formula & space group & case & method & remark & result \\
\hline
tetragonal Ba$_{2}$RuTiO$_{6}$ & P4/mmm & - & GGA-PBE & - & E$_{form}$ -2.43 eV/atom \\
tetragonal PtBi$_{2}$ & I4/mmm & - & optB88-vdW & - & near-Fermi-level density of states (DOS, window half-width ≈ 0.2 eV) 0.488 states/eV per atom \\
rhombohedral Mg$_{2}$LaPt$_{9}$ & R-3m & - & PET-OMat-S (machine-learned potential) & - & incompressibility 161 GPa \\
H2ZnO2 & - & sheet, +2% biaxial strain in its plane & HSE06 & - & calculated E$_{g}$ (direct) 4.022 eV \\
NaLaPb2O6 & P4/mmm & - & MACE-MPA-0 (machine-learned potential) & - & minimum optical phonon frequency ω$_{min}$ at the Γ point (imaginary modes negative) -123.9 1/cm \\
HgPbO3 & R32 & +1% biaxial strain in the (0001) plane & GGA-PBEsol & - & calculated electronic band gap 0.00 eV \\
tetragonal SrH$_{2}$ & P4$_{2}$/mnm & - & HSEsol & - & calculated E$_{g}$ (direct) 3.224 eV \\
cubic MnZn$_{3}$ & Pm-3m & - & r²SCAN & not the ground state & net magnetic moment μ 0.82 Bohr magnetons per atom \\